compound & case & theory & remark & binding energy relative to interstitial H 5.0 Å into amorphous InGaZnO₄, bound positive, midgap Fermi level of amorphous InGaZnO₄ [eV] & binding energy (positive if bound) relative to interstitial H 5.0 Å into the amorphous InGaZnO₄, Fermi level at the CBM of amorphous InGaZnO₄ [eV] \\
\hline
N_O with an additional H near the a-SiO₂/a-InGaZnO₄ interface, model 2 & z = 1.5 Å into amorphous InGaZnO₄, with z = 0 at interface 1 & r2SCAN & one site in one model; not checked against measurements & 0.85 & 1.80 \\